Computed values

crystal & space group & lab value & method & result \\
\hline
PdPtTe3 & R-3m & - & the Boltzmann equation for a metal (r2SCAN, scaled by Ziman's formula, with PBEsol's spin-orbit correction) & r2SCAN Ziman electron-phonon resistivity at 77 K, SOC-corrected where applicable 7.16 μΩ·cm \\
β-molybdenum disilicide & P6$_{2}$22 & MoSi2 (I4/mmm): Young's modulus = 407 GPa; MoSi2 (tetragonal, I4/mmm): shear modulus = 162.9 GPa (298 K, about 95% dense, 5.966 g/cc) & DFT-r2SCAN & rigidity modulus 165 GPa; Young's modulus E 397 GPa \\
NbNiSi$_{2}$ & Pnma & - & DFT-r2SCAN & E$_{form}$ -0.32 eV per atom \\
PrAgAl$_{2}$ & R$\bar{3}$m & - & DFT-r2SCAN & V/N 20.8 Å3/atom \\